compound & symmetry & case & functional & remark & result \\
\hline
zinc-blende AlP & F-43m & N substituting for P, 1 in 16 & PET-OMat-S (machine-learned potential) & - & substitution energy E$_{sub}$ -0.3 eV \\
ordered In$_{0.5}$Ga$_{0.5}$Se & R3m & - & r2SCAN & - & m$_e$* 0.11 m_e \\
ordered ZnTe$_{0.25}$Se$_{0.75}$ & P-43m & neutral Te antisite on the Se site ($\mathrm{Te_{Se}}$), pure-element reservoirs, 32-atom supercell & PBE & - & defect formation energy 0.5 eV \\
SrLi4CTe & R3m & (11-20) surface, 6.4 Å film & LDA & doubtful: the cells may differ in a second way, such as a distortion that only some of them made, so their differences needn't come from the stated change & specific surface energy 0.7 J/m² \\
HfZr$_2$N$_3$ & P-3m1 & (10-10)-oriented surface, thickness t = 5.6 Å & PBE & - & ⟨d$_{NN}$⟩ 2.085 Å; distance between the top and bottom atomic planes of the slab 4.259 Å; separation of the closest pair of atoms 2.038 Å \\
Co$_4$C & Pm-3m & - & optB88-vdW & - & calculated energy band gap 0.0 eV \\
MnBi2Se2Te2 & R-3m & sheet, 1 layer & PW91 & - & electron affinity χ 4.4 eV \\
1T-TiSe$_2$ & - & sheet, 3-layer & r2SCAN+rVV10 & - & mean density of states in a window of roughly ±0.2 eV centred on E$_F$ 0.230 states/eV per atom \\